LDA predicts that vacancy-ordered double perovskite Rb2SeBr6 in Fm-3m has a calculated band gap of 1.7 eV.
PBEsol+DMFT gives NaInMoF6 in P312 a calculated band gap of 0.0 eV.
LDA predicts that La2 Pt3 Zn3 in Amm2 has a calculated band gap of 0.0 eV.
HSE06+D3(BJ) predicts that I1 O1 Y1 in P4/nmm (lattice fixed to that of PuOI) has a calculated band gap of 4.4 eV.
AM05 predicts that Mn2 Ni1 Pd3 in C2/m (-0.8% uniaxial strain parallel to [010]) has a calculated band gap of 0.0 eV.
HSE06 predicts that Cu2 Hg1 S2 Se2 Sn1 in Fmm2 has a calculated band gap of 0.6 eV.
PBEsol+D3(BJ) gives As3 N5 in C2/c (at p = 5 GPa) a calculated band gap of 2.1 eV.
HSE06 gives Fe1 Ni1 Sb2 Zr4 in Pm a calculated band gap of 0.0 eV.
PBEsol+DMFT predicts that Co2 Fe1 Pt5 in Cmmm has a calculated band gap of 0.0 eV.
HSE06 predicts that Hg2 S2 Se1 Zn1 in I4mm has a calculated band gap of 0.0 eV.
HSE06 predicts that As1 Ca1 Cd1 in C2/m (lattice fixed to that of CaZnAs) has a calculated band gap of 1.0 eV.
OFR2 predicts that H11 Na2 O8 P1 in Pmn21 has a calculated band gap of 5.4 eV.